Computed values

| crystal | case | theory | ionization energy [eV] |
|---|---|---|---|
| CdPSe<sub>2</sub>S | ultrathin sheet | HSE06 | 6.40 |